Computed values

crystal & space group & system & method & remark & result \\
\hline
YGaGe(11$\bar{2}$0) surface & #156 & 4.1 Å thick layer & SevenNet-l3i5 (machine-learned potential) & - & surface energy γ 0.85 J m-2 \\
Ni$_5$O$_8$ & #12 & - & r2SCAN+rVV10 & not the ground state & largest local spin magnetic moment μ$_{spin}$ 1.571 μB \\